DFT results

a-Ga-Zn-O (cation ratio Ga:Zn = 5:1), Ga atom (neighbours O at 1.86, 1.91, 1.93, 1.99 and 2.18 Å; nearest metal Ga at 3.01 Å; 4.44 Å from the defect) at an O vacancy (charge +1; the missing O was bonded to 3 Ga; nearest metals Ga at 1.7 Å, Ga at 1.9 Å, Ga at 2.1 Å, Ga at 2.8 Å and Zn at 3.1 Å)
functional: LAK on r²SCAN geometries
remark: not checked against measurements; a learned potential made the glass; the isotropic part lacks core polarization; this form is never the stable one in HSE06
Fermi contact term of the ⁶⁹Ga nucleus: 75.1 MHz
principal value of A(⁶⁹Ga) with the smallest magnitude: 72.6 MHz
⁶⁹Ga HFC tensor principal value of intermediate magnitude: 72.8 MHz
⁶⁹Ga hyperfine coupling Azz (largest-magnitude principal value): 79.8 MHz